{"formula": "NiP2SnSe6", "sg": "C2, no. 5", "xc": "LDA", "magnetic moment [Bohr magnetons per atom]": 0.2}
{"formula": "FeO", "sg": "I-4m2", "case": "at 1.5 GPa", "xc": "MS2", "magnetic moment [Bohr magnetons per atom]": 0.0}
{"formula": "MnCoPt", "sg": "I4mm, no. 107", "case": "keeping the MnCoNi lattice", "xc": "r2SCAN", "magnetic moment [Bohr magnetons per atom]": 0.0}
{"formula": "Co4AlSiO8", "sg": "F-43m", "case": "+2.4% uniaxial strain along [111]", "xc": "r2SCAN", "magnetic moment [Bohr magnetons per atom]": 0.9}
{"formula": "Be15Zr6Ni8", "sg": "Fm-3m, no. 225", "xc": "PBE", "magnetic moment [Bohr magnetons per atom]": 0.0}
{"formula": "eta-carbide Mo4Ni2C", "xc": "PBE", "magnetic moment [Bohr magnetons per atom]": 0.0}
{"formula": "Na2VO3", "sg": "Cmc21, no. 36", "case": "keeping the Na2SiO3 lattice", "xc": "PBEsol", "magnetic moment [Bohr magnetons per atom]": 0.2}
{"formula": "Mn2GaSi", "sg": "Pmn21, no. 31", "case": "ferromagnetic", "xc": "PBEsol", "magnetic moment [Bohr magnetons per atom]": 1.2}
{"formula": "O3-NaTiS2", "xc": "optB88-vdW", "magnetic moment [Bohr magnetons per atom]": 0.2}
{"formula": "Ba2Sr2Mn2O7", "sg": "P21/c, no. 14", "xc": "PBE+U", "magnetic moment [Bohr magnetons per atom]": 0.0}
{"formula": "MnZnO2", "sg": "P3m1, no. 156", "case": "+1.6% uniaxial deformation along [1-100]", "xc": "PBE+U", "remark": "not the ground state", "magnetic moment [Bohr magnetons per atom]": 1.2}
{"formula": "MnAlO3", "sg": "P-1", "case": "+1.2% biaxial strain in the (001) plane", "xc": "PBE", "magnetic moment [Bohr magnetons per atom]": 0.0}
{"formula": "TiHf2NbO8", "sg": "Cmm2", "xc": "r2SCAN", "magnetic moment [Bohr magnetons per atom]": 0.1}
{"formula": "Ru3Co", "sg": "Imm2, no. 44", "case": "+3% uniaxial deformation along [010]", "xc": "PBEsol", "magnetic moment [Bohr magnetons per atom]": 0.0}
{"formula": "CaMn2As2O8", "sg": "R-3, no. 148", "xc": "r2SCAN", "magnetic moment [Bohr magnetons per atom]": 0.0}
{"formula": "NiHfTa2O8", "sg": "P2, no. 3", "xc": "PBE", "magnetic moment [Bohr magnetons per atom]": 0.2}
{"formula": "CoNi2", "sg": "Fm-3m, no. 225", "xc": "r2SCAN", "magnetic moment [Bohr magnetons per atom]": 1.2}
{"formula": "LiMgCr3O7", "sg": "P21/m, no. 11", "xc": "r2SCAN", "magnetic moment [Bohr magnetons per atom]": 0.6}
{"formula": "HgV2O4", "sg": "I41/a", "xc": "r2SCAN", "magnetic moment [Bohr magnetons per atom]": 0.6}
{"formula": "Na2NiTiO4", "sg": "P2/m", "case": "+1.5% biaxial strain in the (100) plane", "xc": "r2SCAN", "magnetic moment [Bohr magnetons per atom]": 0.2}
{"formula": "VHfCN", "sg": "P4/mmm, no. 123", "case": "keeping the TiHfCN lattice", "xc": "RPBE", "remark": "doubtful", "magnetic moment [Bohr magnetons per atom]": 0.3}
{"formula": "KGdSn2O6", "sg": "P4/mmm, no. 123", "xc": "PBE", "magnetic moment [Bohr magnetons per atom]": 0.7}
{"formula": "BiSmCuO4", "sg": "I4mm", "xc": "revTPSS", "magnetic moment [Bohr magnetons per atom]": 0.7}
{"formula": "Fe2CoCu", "sg": "P2/m", "case": "+1.2% biaxial strain in the (001) plane", "xc": "PBE", "magnetic moment [Bohr magnetons per atom]": 1.7}